Simulation summary

r2SCAN+U gives MnSb4O12 (P2) a formation energy of -1.5 eV per atom. PBE0 predicts that In$_{2}$SiO$_{5}$ (Pnnm, no. 58) has a net magnetic moment of 0.0 μB per atom.